DFT results

C₃₂H₁₆O₆ (space group P2₁/c), P = 2 GPa by r²SCAN+D3(BJ) => maximum distance from C to its first-shell neighbors 1.468 Å
NbKO₃ (space group Amm2) by RS-DDH => computed energy band gap 3.88 eV
Ni₇Pt₂Co₂ (space group C2/m) by PET-OMat-S (machine-learned potential) => lowest optical phonon frequency at Γ (imaginary shown as negative) 88.42 cm⁻¹
MoP2 (space group Cmc21), at 12 GPa by HSE06 => average volume per atom 13.6 A^3/atom
Ni₃Pd₇ (space group C2/m) by r²SCAN => net spin moment 0.51 μ_B/atom
Sb5Se2 (space group I4/mmm) by r²SCAN+D3(BJ) (remark: without LO-TO splitting) => ω_max(Γ) 169 cm⁻¹
HgMn6S7 (space group I-4m2) by GGA-PBEsol => DOS near EF (about ±0.4 eV) 0.449 states/eV per atom, spin polarisation near the Fermi level -30.50 %, maximum atom-resolved spin moment 4.224 Bohr magnetons
CuAgRu₆ (space group C2/m), in the Co₆AgCu lattice by GGA-PBEsol => DOS near EF (about ±0.2 eV) 1.070 states/eV per atom
CaBi2NbO6 (space group R3) by LDA => average volume per atom 13.8 A^3/atom
Ni₄PtPd₂Fe (space group Pmmm) by r²SCAN => net spin moment 0.93 μ_B/atom
Zr₂SrBaO₆ (space group Imm2), -2% axial strain in the [100] direction by rSCAN (remark: doubtful) => hole eff. mass (directional harmonic avg.) 2.354 m0
Zn₅MgS₆ (space group C222), -3% strain along [001], no Poisson relaxation by r²SCAN => computed direct band gap 2.967 eV
TeO₂ (space group C2) by HSE06+D3(BJ) => computed energy band gap 3.96 eV; vs measured: TeO2 (P41212): optical gap = 3.5 eV
SmAgS₂ (space group R3̄m) by GGA-PBEsol => computed energy band gap 0.00 eV
LuSr₂SbO₆ (space group C2/m) by GGA-PBEsol => enthalpy of formation -2.80 eV/atom
NiHfSi₂ (space group Pmn2₁), in the NiPtSi₂ lattice by BEEF-vdW => DOS near EF (about ±0.2 eV) 0.316 states/eV per atom